DFT results

Ti3NbN4 (space group P4/mmm), neutral C interstitial, 32-atom cell, from the pure elements / r2SCAN (remark: doubtful: it includes the strain energy of another functional's geometry) / formation enthalpy: 5.06 eV
TaWC2 (space group Pmm2), neutral C vacancy (next to 4 Ta and 2 W), 32-atom cell, from the pure elements / LDA (remark: doubtful: it includes the strain energy of another functional's geometry) / formation enthalpy: 1.56 eV
ordered PtGe₀.₂₅Si₀.₇₅ (space group Pm), neutral Cᵢ center, vs. pure elements, 32 atoms/cell / PBE (remark: doubtful: it includes the strain energy of another functional's geometry) / formation enthalpy: 3.60 eV
AuCu3Sn4 (space group P2/m), neutral Sn-on-Cu antisite (site 1 of 3), 32-atom cell, from the pure elements / PET-OMAD-S (machine-learned potential) / formation enthalpy: 0.79 eV
ordered WS₀.₅Se₁.₅ (space group P1̄), neutral Vac_Se center (site 3 of 3), vs. pure elements, 24 atoms/cell / optB88-vdW (remark: doubtful: it includes the strain energy of another functional's geometry) / formation enthalpy: 2.66 eV
infinite-layer CaCuO₂, neutral Vac_Cu center, vs. pure elements, 32 atoms/cell / optB88-vdW (remark: doubtful: it includes the strain energy of another functional's geometry) / formation enthalpy: 1.15 eV
ordered In₁.₅Al₀.₅O₃ (space group R3), neutral Vac_In center (site 2 of 3), vs. pure elements, 40 atoms/cell / LDA / formation enthalpy: 8.56 eV
LaY₃O₆ (space group P3m1), neutral Oᵢ center, vs. pure elements, 30 atoms/cell / r2SCAN / formation enthalpy: 0.60 eV
VPt₃ (space group Pm3̄m), neutral Va_V center, 32-atom cell, Pt-rich growth conditions / r2SCAN (remark: doubtful: it includes the strain energy of another functional's geometry) / formation enthalpy: 0.04 eV
Li₃AgBe₄P₄ (space group I4mm), neutral Vac_P center (site 1 of 3), vs. pure elements, 24 atoms/cell / PBEsol+D3 (remark: doubtful: it includes the strain energy of another functional's geometry) / formation enthalpy: 2.83 eV
MgZn5O6 (space group P3m1), neutral O vacancy (site 6 of 6), 36-atom cell, from the pure elements / r2SCAN (remark: doubtful: it includes the strain energy of another functional's geometry) / formation enthalpy: 5.95 eV
La2TiMoN4 (space group P-6m2), neutral Ti-on-Mo antisite, 32-atom cell, from the pure elements / PBEsol / formation enthalpy: -2.13 eV